Simulation summary

Formula, Symmetry, Case, Method, Result
Ge2Sn3, R3m, "+4.5% biaxial strain in the (0001) plane, other dimensions held", r²SCAN, strain energy 43.05 meV atom⁻¹; average in-plane stress (tensile positive) 4.574 GPa
LaHS2, P2_1/m, uniaxially strained by -1% along [100], PET-MAD-S 1.6 (machine-learned potential), "strain energy 0.368 meV atom⁻¹; uniaxial stress (+ tensile, − compressive) -0.559 GPa"
CV2, P-3m1, "+2.4% uniaxial deformation along [11-20], cell otherwise fixed", PET-MAD-S 1.6 (machine-learned potential), "strain energy 8.147 meV atom⁻¹; uniaxial stress (+ tensile, − compressive) 10.05 GPa"
In2SrO4, Pnma, uniaxially strained by -1.2% along [001], GGA-PBEsol, "strain energy 1.058 meV atom⁻¹; uniaxial stress (+ tensile, − compressive) -2.119 GPa"
ordered Ga0.5Al0.5N, P4/nmm, +4.5% shear deformation between [110] and [001], r²SCAN, strain energy 15.30 meV atom⁻¹; shear stress component 12.30 GPa
Ba4CaTe5, I4/mmm, +2.4% biaxial strain in the (110) plane, PET-OMat-S (machine-learned potential), strain energy 10.29 meV atom⁻¹; average in-plane stress (tensile positive) 1.514 GPa
TaIrGe, F-43m, +2% biaxial strain in the (110) plane, PET-MAD-S 1.6 (machine-learned potential), strain energy 14.30 meV atom⁻¹; average in-plane stress (tensile positive) 6.144 GPa
Zr3S2Se4, R3, +1% uniaxial strain along [0001], r2SCAN+D3(BJ), "strain energy 0.262 meV atom⁻¹; uniaxial stress (+ tensile, − compressive) 0.334 GPa"
ZrSSe, P3m1, +1% biaxial strain in the (0001) plane, r2SCAN+D3(BJ), strain energy 2.154 meV atom⁻¹; average in-plane stress (tensile positive) 1.472 GPa
In2TlRbCl4, P2/m, "+3.6% (010) biaxial strain, out-of-plane dimension fixed", PET-OMAD-S (machine-learned potential), strain energy 11.22 meV atom⁻¹; average in-plane stress (tensile positive) 1.395 GPa
tetragonal TiPbO3, P4mm, +3.6% shear deformation between [100] and [001], GGA-PBEsol, strain energy 3.008 meV atom⁻¹; shear stress component 2.179 GPa
PtSSe, R-3m, +1.8% shear deformation between [1-100] and [0001], r2SCAN+D3(BJ), strain energy 0.265 meV atom⁻¹; shear stress component 0.219 GPa
GaCdSbSe, R3m, -2% (0001) biaxial strain, GGA-PBEsol, strain energy 8.887 meV atom⁻¹; average in-plane stress (tensile positive) -2.207 GPa
K2Li2SnTe4, Fmm2, "+3.6% biaxial strain in the (001) plane, other dimensions held", MACE-MPA-0+D3(BJ) (machine-learned potential), strain energy 11.43 meV atom⁻¹; average in-plane stress (tensile positive) 1.531 GPa
CdSiPBi, I2_12_12_1, uniaxially strained by -1.2% along [010], r2SCAN+D4, "strain energy 0.630 meV atom⁻¹; uniaxial stress (+ tensile, − compressive) -0.627 GPa"
AlInCdSe3Te, P1, uniaxially strained by +2.4% along [100], PET-OMat-S (machine-learned potential), "strain energy 1.453 meV atom⁻¹; uniaxial stress (+ tensile, − compressive) 0.646 GPa"